Formula & Symmetry & Case & Functional & Remark & Surface energy per unit area [J/m²] \\
\hline
Pb3Sn2S5 & C2/m & (010) surface, 4.2 Å film & DFT (PBEsol) & doubtful: it includes the strain energy of another functional's geometry & 0.24 \\
CsCl-type CoFe & - & (110)-oriented surface, film thickness 5.9 Å & DFT (PBEsol) & - & 2.70 \\
Al3As2Sb & P3m1 & (11-20) surface, 8.3 Å film & vdW-DF2 & doubtful: it includes the strain energy of another functional's geometry & 0.60 \\
rhombohedral ZrTiC & R3m & (11-20)-oriented surface, film thickness 6.4 Å & PET-OMAD-S (machine-learned potential) & - & 2.46 \\